Calculated properties

When 4H-SiC (P63mc) with Bi on 2.78% of the Si sites (1.3×10²¹ cm⁻³) (periodic array of neutral dopants, site beside 4 C (quasi-cubic), at the undoped r2SCAN lattice, site symmetry 3m, no spin-orbit coupling) is calculated with LAK on r2SCAN geometries (remark: not checked against measurements; another form is close in energy, and other methods may prefer it; its carriers are neither clearly free nor bound), the mean energy of the Bi s level in the conduction band (above the valence band edge) is 2.99 eV, the bottom of the Bi s level in the conduction band (above the valence band edge) is 2.73 eV, the top of the Bi s level in the conduction band (above the valence band edge) is 3.38 eV, the filling of the Bi s level in the conduction band is 49 % and the share on Bi of the Bi s level in the conduction band is 30 %.